At the DFT (PBEsol) level, Al2Ga3N3As2 [#5] shows a mean electron effective mass of 0.12 electron masses.

According to hybrid DFT (HSE06), Ba2Ag4InPb3 [#115] has a formation energy of -0.32 eV per atom.